Q³ α-cristobalite SiO$_2$(101) surface (4.9 SiOH nm⁻²), band of the torsion of OH bonded to Si (one mode per cell) at the reacting site before the step O-HfBr3* + H → O-HfBr2* + HBr (earlier: HfBr4 binds at O-H and loses Br as HBr), cell area 1.6 nm² by rev-vdW-DF2 (remark: not checked against measurements) => out-of-plane IR intensity per cell 0.7 km/mol
H-terminated Si(111) (one H per surface Si atom), band of the symmetric C-H stretch of CH3 bonded to C (3 modes per cell) at the reacting site after the step Si-H* + Hf(NEtMe)4 → Si-Hf(NEtMe)3* + HNEtMe, cell area 1.2 nm² by rev-vdW-DF2 (remark: not checked against measurements; the product may have lower forms) => out-of-plane IR intensity per cell 0.1 km/mol
NH$_2$/NH-terminated amorphous Si$_3$N$_4$ (4.3 NH$_2$/nm², 4.3 NH/nm²), band of the Si-N stretch of NH2 bonded to Si (the lower in wavenumber of 2 such; one mode per cell) at the reacting site after the step N-H* + HfCl4 → N-HfCl3* + HCl, cell area 1.2 nm² by DFT (PBEsol) (remark: not checked against measurements; one small patch, and a learned potential made the glass; the product may have lower forms; rough, from few k-points) => in-plane IR intensity per cell (x + y) 6.4 km/mol
a-InGaZnO$_4$ with 6.9 surface OH sites per nm², band of the Ga-O stretch of O bonded to Al, Ga and In (mixed with the Al-O stretch of O bonded to Al, Ga and In; skeletal bend at In bonded to five O; one mode per cell) at the reacting site before the step O-H* + O-AlMe2* → (O)2AlMe* + CH4 (earlier: AlMe3 monomer binds at O-H and loses Me as CH4), cell area 1.2 nm² by rev-vdW-DF2 (remark: not checked against measurements; one small patch, and a learned potential made the glass) => out-of-plane IR intensity per cell 44 km/mol
bare monoclinic HfO2(-111), band of the antisymmetric Hf-O stretch of O bonded to four Hf (mixed with the antisymmetric Hf-O stretch of O bonded to three Hf; one mode per cell) at the reacting site after the step HfCl4 → HfCl3* + Cl*, 1.3 nm² cell by r2SCAN+rVV10 (remark: not checked against measurements; the product may have lower forms; less sure, as it couples to atoms that were held) => out-of-plane IR intensity per cell 0.8 km/mol
clean Ru(0001), band of the symmetric Si-C stretch of CH3 bonded to Ru and Si (one mode per cell) at the reacting site after the step SiHMe3 → SiMe3* + H*, cell area 1.0 nm² by rev-vdW-DF2 (remark: not checked against measurements; the product may have lower forms) => out-of-plane IR intensity per cell 0.5 km/mol
hydroxyl-covered (0001) face of alpha-Al$_2$O$_3$ with 15.3 bridged OH groups/nm², band of the symmetric C-H stretch of CH3 bonded to Si (3 modes per cell) at the reacting site before the step O-SiMe3* + TiCl4 → O-TiCl3* + SiMe3Cl (earlier: SiMe3(NMe2) binds at O-H and loses NMe2 as HNMe2), cell area 1.4 nm² by DFT (PBEsol) (remark: not checked against measurements) => out-of-plane IR intensity per cell 1.7 km/mol
bare (10$\bar{1}$0) facet of AlN, band of the symmetric Si-C stretch of CH3 bonded to Si (mixed with the Al-N stretch of N bonded to three Al and Si; skeletal bend at Al bonded to four N; the higher in wavenumber of 2 such; one mode per cell) at the reacting site after the step SiMe3(NMe2) → SiMe3* + NMe2*, cell area 0.9 nm² by DFT (PBEsol) (remark: not checked against measurements; the product may have lower forms; less sure, as it couples to atoms that were held) => out-of-plane IR intensity per cell 0.0 km/mol
clean Ir(111), band of the rock of CH2 bonded to two C (mixed with the rock of CH3 bonded to C; the higher in wavenumber of 2 such; one mode per cell) at the reacting site after the step Ru(EtCp)2 → C14H17Ru* + H* (Ru(EtCp)2 dissociates at a C-H bond of an ethyl's CH3), cell area 1.0 nm² by DFT (PBEsol) (remark: not checked against measurements; the product may have lower forms) => out-of-plane IR intensity per cell 0.0 km/mol
O/Mo(110) (2×1), 0.5 ML in threefold hollow sites, band of the antisymmetric Mo-O stretch of O bonded to three Mo (the higher in wavenumber of 2 such; 8 modes per cell), cell area 1.1 nm² by r2SCAN+rVV10 (remark: not checked against measurements) => out-of-plane IR intensity per cell 0.9 km/mol
(2×1)-reconstructed Ge(100) surface with each dimer atom capped by a single H, band of the Ge-N stretch of N bonded to two C and Ge (mixed with the symmetric N-C stretch of CH3 bonded to N; one mode per cell) at the reacting site after the step Ge-H* + SiMe3(NMe2) → Ge-NMe2* + SiHMe3, cell area 1.3 nm² by DFT (PBEsol) (remark: not checked against measurements; the product may have lower forms) => out-of-plane IR intensity per cell 6.5 km/mol
clean Co(0001), band of the twist of CH2 bonded to C and S (mixed with the rock of CH3 bonded to C; the lower in wavenumber of 2 such; one mode per cell) at the reacting site after the step EtSH → SEt* + H* (EtSH dissociates at a bond to H), cell area 0.8 nm² by DFT (PBEsol) (remark: not checked against measurements; the product may have lower forms) => out-of-plane IR intensity per cell 0.2 km/mol
zincblende ZnS(110) surface with one H$_2$S adsorbed per surface Zn atom and 1/3 of the molecules dissociated to SH + H, band of the S-H stretch of hydrogen-bonded SH2 bonded to Zn (one mode per cell) at the reacting site before the step S-H* + SiMe3(NMe2) → S-SiMe3* + HNMe2, cell area 1.2 nm² by DFT (PBEsol) (remark: not checked against measurements) => out-of-plane IR intensity per cell 40 km/mol